Computed values

- tetragonal (P42/nmc) ZrO2 with Y on 12.5% of the cation sites and compensating vacancies on 3.12% of the O sites, with the dopants clustered on neighbouring sites, stress-free, Zr28Y4O62 cell: LDA (remark: the same calculation in r2SCAN+rVV10 missed its lab check) εr^S (static, mean) 35.7, lowest principal static dielectric constant at constant strain 23.0, median principal value of the static relative permittivity tensor, constant strain 40.4, largest eigenvalue of the static dielectric tensor at fixed strain 43.7
- gas-phase dissociative ionization e⁻ + SiH3(tBu) → SiH3⁺ + tBu + 2 e⁻: B2GP-PLYP-D3(BJ)//ωB97X-D3(BJ) (remark: not checked against measurements) thermochemical threshold at 0 K 11.31 eV
- SiH2(OH)-SiH2F in an aqueous medium, before any attack on the bond shown by the dash: B3LYP-D4/C-PCM d(Si–Si) for the bond to the leaving group 2.351 Å
- the gas-phase ion-pair formation e⁻ + La(SiH3)Cl2 → La(SiH3)Cl⁺ + Cl⁻ + e⁻: CCSD(T)//ωB97X-D3(BJ) (remark: not checked against measurements) thermochemical threshold at 0 K 7.54 eV